| formula | functional | remark | interlayer mass-transport rate per path, hopping mechanism, downward, at 25 °C [s⁻¹] | interlayer mass-transport rate per path, hopping mechanism, downward, at 100 °C [s⁻¹] | interlayer mass-transport rate per path, hopping mechanism, downward, at 250 °C [s⁻¹] | interlayer mass-transport rate per path, hopping mechanism, downward, at 400 °C [s⁻¹] |
|---|---|---|---|---|---|---|
| a single Mg adatom at a close-packed step of Mo(110) | transition-state theory on r²SCAN+rVV10 | this method missed its lab check on barriers; the slab's magnetism may be an artefact | 140 | 18000 | 4.6e+06 | 9.9e+07 |
| isolated Cu adatom at an Ti-alloyed A-type step edge on Cu(111) (Ti in alternate edge sites) | transition-state theory on r²SCAN+rVV10 with PBEsol's prefactor | this method missed its lab check on barriers; the added element's arrangement is assumed | 2500 | 170000 | 2e+07 | 2.8e+08 |
| a single Rh adatom at a B step (with a triangular microfacet), with Mg in every second site of its edge, of Rh(111) | transition-state theory on r²SCAN+rVV10 with PBEsol's prefactor | this method missed its lab check on barriers; the adatom is metastable, as it's lower once it enters or rearranges the surface; the slab's magnetism may be an artefact; the added element's arrangement is assumed | 3.2e-08 | 0.00033 | 12 | 4100 |
| a single Ru adatom at an A step (with a square microfacet) of Pt(111) | transition-state theory on RPBE with PBEsol's prefactor | the same calculation in r2SCAN+rVV10 missed its lab check on barriers; the adatom is metastable, as it's lower once it enters or rearranges the surface | 11000 | 520000 | 4.4e+07 | 5.2e+08 |
| one adsorbed ruthenium atom at a step with a triangular microfacet (B type) on the (111) surface of iridium | transition-state theory on PBEsol with r²SCAN+rVV10's prefactor | the same calculation in r2SCAN+rVV10 missed its lab check on barriers; functionals disagree on its spin | 2.8e+06 | 4.1e+07 | 8.7e+08 | 4.7e+09 |
| single Ru adatom at an A step (square microfacet) of Ru(0001) whose edge carries Ta in every third site | transition-state theory on PBEsol | the same calculation in r2SCAN+rVV10 missed its lab check on barriers; the added element's arrangement is assumed | 4.3e-08 | 0.00043 | 16 | 5300 |